Computed values

## ordered LiTa₀.₅Nb₀.₅O₃(112̄0) surface in R3̄, No. 148, slab thickness = 5.2 Å
GGA-PBE results
remark: doubtful: the cells may differ in a second way, such as a distortion that only some of them made, so their differences needn't come from the stated change
ionisation energy: 6.64 eV

## InSbSe₃ in R3m, No. 160, freestanding sheet, 1 monolayer
PBE+D4 results
remark: doubtful
ionisation energy: 5.30 eV

## β-Si3N4 in P63/m, (0001) surface, 5.9 Å film
GGA-PBE results
ionisation energy: 6.14 eV

## KNaTe(001) surface in Pnma, No. 62, slab thickness = 18.7 Å
HSE06@PBE results
ionisation energy: 4.08 eV

## ordered W₀.₅Mo₀.₅S₀.₅Te₁.₅ in C2/m, No. 12, freestanding sheet, 2-layer-thick film
LDA results
ionisation energy: 5.35 eV

## GaP(110) surface, slab thickness = 5.8 Å
r²SCAN results
ionisation energy: 5.64 eV
expt.: ionisation energy 5.98 eV (single crystal, (110) face, 1x1 surface)

## TiSi2O6 in C2/c, (001) surface, 5.0 Å film
GGA-PBEsol results
ionisation energy: 7.21 eV

## beta-Ga2O3 in C2/m, (100) surface, 18.2 Å film
PBE+D3 results
ionisation energy: 7.03 eV

## Mg4ZnS5 in C2/m, (100) surface, 15.9 Å film
r²SCAN results
ionisation energy: 5.19 eV

## LaLuO3, (11-20) film, about 8 Å thick (on the ordered crystal's own axes), with Y for the outermost La
HSE06@PBE results
ionisation energy: 5.72 eV

## In₃Se₂S, freestanding sheet
LDA results
ionisation energy: 6.23 eV

## BAlSb₂(112̄0) surface in R3m, No. 160, slab thickness = 8.1 Å
PBE+D4 results
ionisation energy: 4.74 eV

## BeCdHgSe₃(112̄0) surface in P3m1, No. 156, slab thickness = 8.1 Å
GGA-PBEsol results
ionisation energy: 5.69 eV

## BeZnSe₂(112̄0) surface in P3m1, No. 156, slab thickness = 7.7 Å
HSE06@PBE results
ionisation energy: 6.56 eV

## AlCl3 in C2/m, sheet, 3 layers
PBE+D3(BJ) results
ionisation energy: 7.79 eV

## MgZnO2 in Cm, (010) surface, 6.5 Å film
HSE06@PBE results
ionisation energy: 7.10 eV

## GaAlNP(112̄0) surface in P3m1, No. 156, slab thickness = 7.0 Å
GGA-PBEsol results
ionisation energy: 5.35 eV

## ordered Hf₀.₅Zr₀.₅O₂(100) surface in Pmmn, No. 59, slab thickness = 5.3 Å
BLYP results
ionisation energy: 4.13 eV

## B3 MgO(110) surface, slab thickness = 4.9 Å
r2SCAN+D4 results
ionisation energy: 5.46 eV
expt.: MgO (Fm-3m): ionisation energy 6.7 eV (MIES)

## Rb₄HCl₃(110) surface in P4/mmm, No. 123, slab thickness = 16.2 Å
GGA-PBE results
ionisation energy: 3.93 eV

## GaAs(110) surface, slab thickness = 16.0 Å
GGA-PBEsol results
ionisation energy: 4.93 eV
expt.: ionisation energy 5.56 eV (single crystal, (110) face, cleaved surface, photoelectric yield)

## wurtzite MgSe in P63mc, (11-20) surface, 10.5 Å film
PW91 results
ionisation energy: 6.31 eV

## ZnSiN₂(112̄0) surface in P3m1, No. 156, slab thickness = 7.6 Å
r²SCAN results
ionisation energy: 5.27 eV

## SiO₂, slab cut parallel to the (0001) plane, thickness ≈ 9 Å, S substituted for the outermost O
PBE0@PBE results
ionisation energy: 8.37 eV